Crystal  System  Theory  Remark  Initial-state O 1s binding-energy shift (relative to its element's mean in the defect-free film) [eV]  Initial-state O 1s binding-energy shift (relative to the same atom without the defect) [eV]
amorphous InGaZnO4 of low density (5.53 g/cm³)  O atom (bonded to 1 In, 1 Ga and 1 Zn; to 1 In, 1 Ga and 2 Zn without the defect; 3.09 Å from the defect) at an O vacancy (charge +2; the missing O was bonded to 2 In, 1 Ga and 1 Zn; nearest metals Ga at 2.2 Å, In at 2.3 Å, In at 2.6 Å, Zn at 3.7 Å and Zn at 3.7 Å)  DFT-r2SCAN  not checked against measurements; a learned potential made the glass; includes a lasting rearrangement of the glass; without the cell's charged background, about 0.2 eV higher per unit of positive charge; with the core hole its sign may differ  -0.58  -0.78